Calculated properties

According to transition-state theory on RPBE with PBEsol's prefactor, a single Si adatom on Pd(100) (remark: the same calculation in r2SCAN+rVV10 missed its lab check on barriers; the program warned about an electronic state; the slab's magnetism may be an artefact) has a surface-diffusion hop rate per path, lowest-barrier direction, 25 °C of 5.7e-16 s⁻¹, a surface-diffusion hop rate per path, lowest-barrier direction, 100 °C of 2.6e-10 s⁻¹, a surface-diffusion hop rate per path, lowest-barrier direction, 250 °C of 0.00074 s⁻¹ and a surface-diffusion hop rate per path, lowest-barrier direction, 400 °C of 2.8 s⁻¹.
According to transition-state theory on r2SCAN+rVV10, a single Cr adatom on Ag(111) (remark: this method missed its lab check on barriers; only a scale, as the barrier is under 3 kT) has a surface-diffusion hop rate per path, lowest-barrier direction, 25 °C of 3.2e+11 s⁻¹, a surface-diffusion hop rate per path, lowest-barrier direction, 100 °C of 4.4e+11 s⁻¹, a surface-diffusion hop rate per path, lowest-barrier direction, 250 °C of 6.4e+11 s⁻¹ and a surface-diffusion hop rate per path, lowest-barrier direction, 400 °C of 7.8e+11 s⁻¹.